First-principles data

## K2VMnH6 (Fm-3m), (111) surface
r2SCAN+rVV10 results
surface energy γ: 1.00 J/m^2